DFT results

bulk HfF4 [C2/c], etch reaction HfF4(s) + 2 HI(g) → HfF2I2(g) + 2 HF(g) | RPBE//r2SCAN+rVV10 (remark: only r2SCAN+rVV10 has a lab check's verdict) | ΔE$_{rxn}$ per atom removed (overall reaction) 1.20 eV
HfO$_{2}$(s) [P21/c], etch reaction HfO2(s) + 4 CH3SH(g) → Hf(SCH3)4(g) + 2 H2O(g) | rev-vdW-DF2//r2SCAN+rVV10 (remark: only r2SCAN+rVV10 has a lab check's verdict) | ΔE$_{rxn}$ per atom removed (overall reaction) 3.31 eV
α-AlF3(01-12) at its fivefold site, reaction Al* + 3 F* + 2 CH3SH(g) → Al vacancy + AlF(SCH3)2(g) + 2 HF(g) at a top Al atom (originally bonded to 5 F), 1.92 nm² cell | RPBE//r2SCAN+rVV10 (remark: r2SCAN+rVV10 missed its lab check on which materials etch) | ΔE$_{rxn}$ per atom removed (overall reaction) 4.68 eV
fluorinated α-Al$_{2}$O$_{3}$(0001) with 10.2 F/nm², reaction Al* + 3 F* + 3 HNMe2(g) → Al vacancy + Al(NMe2)3(g) + 3 HF(g) at a top Al atom (originally bonded to 3 F and 3 O), in a rebuilt form of the surface, 1.37 nm² cell | HSE06-D3(BJ)//r2SCAN+rVV10 (remark: r2SCAN+rVV10 missed its lab check on which materials etch; the starting site has a lower form; the surface has many rebuilt forms, and lower ones may exist) | ΔE$_{rxn}$ per atom removed (overall reaction) 7.52 eV
HfF4(100) with one added HfF4 unit, reaction Hf* + 4 F* + SiH4(g) → HfHF3(g) + SiH3F(g) at the added Hf atom (originally bonded to 6 F), 1.52 nm² cell | r2SCAN+rVV10 (remark: this method missed its lab check on which materials etch) | ΔE$_{rxn}$ per atom removed (overall reaction) 3.12 eV
amorphous-phase AlOF, reaction Al* + 3 F* + 3 Zn(C2H5)2(g) → Al vacancy + Al(C2H5)3(g) + 3 ZnF(C2H5)(g) at a top Al atom (originally bonded to 4 F and 2 O), in a rebuilt form of the surface, 1.39 nm² cell | rev-vdW-DF2//r2SCAN+rVV10 (remark: r2SCAN+rVV10 missed its lab check on which materials etch; one site of one small amorphous model) | ΔE$_{rxn}$ per atom removed (overall reaction) 6.86 eV